Calculated properties

ReNi2Si (space group Fm-3m, #225) by rSCAN (remark: doubtful) -> total magnetic moment per atom 0.32 μ_B/atom
Sb2Te3, two-dimensional structure, both in-plane lattice constants changed by -0.5% by LDA -> E_vac − E_CBM 4.36 eV